First-principles data

rSCAN predicts that the (001) surface of CaBi2 in Cmcm (4.5 Å film) has a work function of 3.84 eV.
r²SCAN gives a two-dimensional structure of HfSnS₂Se₂ in Pm, #6 (2 layers) (remark: doubtful) a work function of 6.07 eV.
PBE gives a (100)-oriented surface of hafnium titanium silicide (HfTiSi₂) in Pmn2₁, #31 (3.7 Å film) a work function of 4.14 eV.
PBEsol gives a (001)-oriented surface of B20 CoGe (9.2 Å film) a work function of 4.56 eV.
In experiments on InP (zincblende, F-43m), the work function is 4.7 eV (300 K). LDA gives a (001)-oriented surface of rocksalt InP (11.1 Å film) a work function of 4.86 eV.
PBE predicts that a (100)-oriented surface of lanthanum rhodium germanide (LaRhGe₃) in I4mm, #107 (8.9 Å film) has a work function of 4.05 eV.
PBEsol+D3(BJ) gives a (100)-oriented surface of epsilon-Au₃In (9.4 Å film) a work function of 4.92 eV.
As measured, Mn (I-43m) has a work function of 3.8 eV (photoelectric). PBEsol predicts that a (0001)-oriented surface of hcp Mn (8.0 Å film) (remark: doubtful) has a work function of 5.14 eV.
r²SCAN predicts that a (100) film of SnGe (about 11 Å thick, with Si for the outermost Sn) has a work function of 4.27 eV.
r²SCAN gives a thin (100)-oriented layer of Ti-Ga compound TiGa₃ (about 8 Å thick, with Ge for the outermost Ga) a work function of 4.34 eV.
r²SCAN predicts that a (112̄0)-oriented surface of Pt-Ni-Al compound Pt₃NiAl₆ in P3m1, #156 (8.3 Å film) has a work function of 4.82 eV.
optB86b-vdW gives a (111)-oriented surface of Th-Tl compound ThTl₃ in Pm3̄m, #221 (11.0 Å film) a work function of 3.88 eV.
LDA predicts that the (110) surface of RuCuAl2 in P4/mmm (6.4 Å film) has a work function of 4.86 eV.
HSE06 gives the (100) surface of B3NP2 in Imm2 (4.5 Å film) (remark: doubtful) a work function of 6.10 eV.
rev-vdW-DF2 predicts that the (100) surface of Ru2CoAl3 in Cmmm (8.3 Å film) has a work function of 4.94 eV.
r²SCAN+rVV10 predicts that a (100)-oriented surface of Ni-Cu compound Ni₂Cu₅ in C2/m, #12 (8.2 Å film) has a work function of 4.63 eV.